bare W(110) as against amorphous SiO2 with 4.1 × 10¹⁴ OH/cm², initial uptake of dichlorobis(cyclopentadienyl)hafnium after the inhibitor bis(dimethylamino)dimethylsilane (100 Pa; a full layer wherever it stays), precursor at 10 Pa by transition-state theory on rev-vdW-DF2//r2SCAN+rVV10 (no better than guessing on published processes) (remark: this method missed its lab check on sticking probabilities; first steps on ideal surfaces, not a film's selectivity; one patch of a glass that a learned potential made; the reference surface relaxed to a lower form; the slab has a lower form; this approach missed its lab check on selectivity; uptake on SiO2 may be too high; uptake on W(110) may be too high) → log10 of the relative uptake rate on W(110) versus SiO2 at 150 °C 1.7, log10 of the relative uptake rate on W(110) versus SiO2 at 250 °C 1.6